Calculated properties

- (100)-oriented intermetallic SrIn4 surface in C2/m, SrIn termination above In: r2SCAN meta-GGA In surface-atom displacement along the outward normal, referenced to the slab center -0.29 Å, Sr surface-atom displacement along the outward normal, referenced to the slab center -0.28 Å